When Pt2Mo-type Ni₂V ((100) surface orientation, in-plane transport direction orthogonal to [010], no grain boundaries, purely diffuse surface scattering) is calculated with r2SCAN + a Boltzmann size-effect model (remark: not checked against measurements; its bulk resistivity comes from a calculation that missed its lab check), the thin-film resistivity at 295 K (5 nm thick) is 70.2 μΩ cm, the thin-film resistivity at 295 K (10 nm thick) is 56.6 μΩ cm and the thin-film resistivity at 295 K (20 nm thick) is 49.6 μΩ cm.

When Cu3Ti-type Cu₃Sn (top-surface normal (010), J ∥ [100], single crystal, p = 0, b > a setting) is calculated with r2SCAN + a Boltzmann size-effect model (remark: not checked against measurements; its bulk resistivity comes from a calculation that missed its lab check), the thin-film resistivity at 295 K (5 nm thick) is 14.9 μΩ cm, the thin-film resistivity at 295 K (10 nm thick) is 10.2 μΩ cm and the thin-film resistivity at 295 K (20 nm thick) is 7.72 μΩ cm.